Computed values

| formula | case | method | remark | result |
|---|---|---|---|---|
| gaseous AlH2(NiPr2) | name: (diisopropylamido)dihydridoaluminium | r2SCAN-D4//ωB97X-D3(BJ) | not checked against measurements; the ion is at best metastable | EA (adiabatic) 0.16 eV; vertical electron detachment energy of the anion 0.78 eV |
| gaseous SiMeF | name: fluoro(methyl)silicon | CCSD(T)//ωB97X-D3(BJ) | - | EA (adiabatic) 0.36 eV |
| gaseous CoCp(CO) | name: carbonyl(cyclopentadienyl)cobalt | r2SCAN-D4//ωB97X-D3(BJ) | not checked against measurements | EA (adiabatic) 1.07 eV; vertical electron detachment energy of the anion 1.54 eV |
| gaseous TiOF | name: fluorooxotitanium | r2SCAN-D4//ωB97X-D3(BJ) | not checked against measurements; an electronic state is unsure; a ground state's spin is unsure | EA (adiabatic) 1.49 eV |
| gaseous Ni(EtCp) | name: (ethylcyclopentadienyl)nickel | B2GP-PLYP-D3(BJ)//ωB97X-D3(BJ) | not checked against measurements; a ground state's spin is unsure | EA (adiabatic) 0.69 eV; vertical electron detachment energy of the anion 0.91 eV |
| gaseous SiH(nBu) | name: butylhydridosilicon | ωB97M-V//ωB97X-D3(BJ) | not checked against measurements | EA (adiabatic) 0.64 eV |
| gaseous MoO2Cl(NH2) | name: amidochlorodioxomolybdenum | r2SCAN-D4//ωB97X-D3(BJ) | not checked against measurements; a structure keeps a stray imaginary mode | EA (adiabatic) 1.65 eV; vertical electron detachment energy of the anion 2.46 eV |
| gaseous C3F5 (SMILES F[C]1C(F)(F)C1(F)F) | - | ωB97M-V//ωB97X-D3(BJ) | not checked against measurements | EA (adiabatic) 2.75 eV |
| gaseous ReI5 | name: rhenium pentaiodide | PBE0-D3(BJ)//ωB97X-D3(BJ) | not checked against measurements | EA (adiabatic) 3.71 eV |
| gaseous SiF3(NHMe) | name: trifluoro(methylamino)silane | ωB97M-V//ωB97X-D3(BJ) | not checked against measurements; the ion is at best metastable; a dipole-bound anion wouldn't show in this basis | EA (adiabatic) -0.84 eV |
| gaseous LaMe(OH) | name: hydroxo(methyl)lanthanum | ωB97M-V//ωB97X-D3(BJ) | not checked against measurements | EA (adiabatic) 0.68 eV |
| gaseous SiH3 | name: silyl radical | PBE0-D3(BJ)//ωB97X-D3(BJ) | this method's mean absolute error is over its lab check's limit | EA (adiabatic) 1.32 eV |
| gaseous Nb(SH)4 | name: tetrakis(sulfanyl)niobium | r2SCAN-D4//ωB97X-D3(BJ) | not checked against measurements; a ground state's spin is unsure | EA (adiabatic) 1.72 eV; vertical electron detachment energy of the anion 2.21 eV |
| gaseous Al2Me6 | name: trimethylaluminium dimer | PBE0-D3(BJ)//ωB97X-D3(BJ) | not checked against measurements | AEA (anion rearranges) 0.45 eV; VDE of the anion after isomerisation 2.61 eV |
| gaseous Y(OH)3 | name: trihydroxoyttrium | ωB97M-V//ωB97X-D3(BJ) | not checked against measurements; a structure keeps a stray imaginary mode | EA (adiabatic) 0.21 eV; vertical electron detachment energy of the anion 0.37 eV |
| gaseous GaH(NMe2)2 | name: bis(dimethylamido)hydridogallium | B2GP-PLYP-D3(BJ)//ωB97X-D3(BJ) | not checked against measurements; the ion is at best metastable | EA (adiabatic) -0.10 eV; vertical electron detachment energy of the anion 1.08 eV |
| gaseous Li(OH) | name: hydroxolithium | CCSD(T)//ωB97X-D3(BJ) | not checked against measurements; more diffuse functions might bind the anion more | EA (adiabatic) 0.24 eV; vertical electron detachment energy of the anion 0.24 eV |
| gaseous BHMeCl | name: chloro(methyl)borane | r2SCAN-D4//ωB97X-D3(BJ) | not checked against measurements; the ion is at best metastable | EA (adiabatic) -0.06 eV; vertical electron detachment energy of the anion 0.64 eV |
| gaseous ZrEtCl2 | name: dichloro(ethyl)zirconium | PBE0-D3(BJ)//ωB97X-D3(BJ) | not checked against measurements; a ground state's spin is unsure | AEA (anion rearranges) 0.88 eV; VDE of the anion after isomerisation 1.05 eV |
| gaseous Ir(iPr-amd) | name: (N,N'-diisopropylacetamidinato)iridium | PBE0-D3(BJ)//ωB97X-D3(BJ) | not checked against measurements; a ground state's spin is unsure | AEA (anion rearranges) 0.72 eV; VDE of the anion after isomerisation 1.33 eV |
| gaseous HfCp(OMe)3 | name: (cyclopentadienyl)trimethoxohafnium | PBE0-D3(BJ)//ωB97X-D3(BJ) | not checked against measurements; the ion is at best metastable | EA (adiabatic) -0.80 eV; vertical electron detachment energy of the anion 0.78 eV |
| gaseous TeEt2 | name: diethyltellurium | B2GP-PLYP-D3(BJ)//ωB97X-D3(BJ) | not checked against measurements; the ion is at best metastable | AEA (anion consists of loosely bound fragments) -0.31 eV; anion vertical detachment energy (anion consists of loosely bound fragments) 1.77 eV |
| gaseous ZnMe(SMe) | name: (methanethiolato)(methyl)zinc | CCSD(T)//ωB97X-D3(BJ) | not checked against measurements; the ion is at best metastable | EA (adiabatic) -0.01 eV; vertical electron detachment energy of the anion 0.95 eV |
| gaseous SiH2FBr | name: bromofluorosilane | ωB97M-V//ωB97X-D3(BJ) | not checked against measurements | EA (adiabatic) 0.07 eV; vertical electron detachment energy of the anion 2.34 eV |